Computed values

[MACE-MPA-0 (machine-learned potential)] Mg2Cd3S4Se in R3m, -1.5% biaxial strain in the (10-10) plane: volume per atom = 25.5 Å³ per atom
[r²SCAN] AuTi₃ in No. 123: electronic density of states near the Fermi level (within about 0.2 eV) = 1.020 states/eV per atom, Fermi-surface average of v_F = 1.985 10⁵ m/s, isotropic shear modulus μ (Hill approximation) = 51.14 GPa, VRH Young's modulus = 136.1 GPa, elastic stiffness constant C11 = 213.7 GPa, elastic stiffness constant C12 = 65.99 GPa
[r²SCAN] AlIr₂YZr in No. 119: a-axis length = 4.130 angstrom, cell length c = 11.66 angstrom, theoretical density = 9.881 g cm⁻³, average nearest-neighbor distance = 2.721 angstrom, smallest first-neighbour distance of aluminum = 2.627 angstrom, maximum first-shell Al–neighbour separation r_max = 2.920 angstrom
[r²SCAN] BaLaZn2Ge2 in P-3m1, on the lattice of BaLaZn2Si2: average nearest-neighbor distance = 2.772 angstrom, average distance from the Ge site to its 3 nearest neighbors = 2.466 angstrom
[G0W0+BSE] As₂MgO₆ in No. 162: index of refraction at 589 nm (excitons included) = 1.857
[LDA] Ni5AsTe2 in I4/mmm: volume per atom = 15.2 Å³ per atom
[PET-OMAD-S (machine-learned potential)] GaAlAsSb in P3m1, at 2 GPa: mean κ_lat (T = 300 K) = 21.96 W m⁻¹ K⁻¹, phonon thermal conductivity κ_ph in the plane normal to c at 300 K = 23.79 W m⁻¹ K⁻¹, lattice thermal conductivity parallel to c (300 K) = 18.30 W m⁻¹ K⁻¹, lattice thermal conductivity (κ_xx + κ_yy + κ_zz)/3 at 300 K with one isotope per element = 22.34 W m⁻¹ K⁻¹
[r²SCAN] AgCu₂Sn₂ in No. 187: minimum optical phonon frequency ω_min at the Γ point (imaginary modes negative) = -56.01 1/cm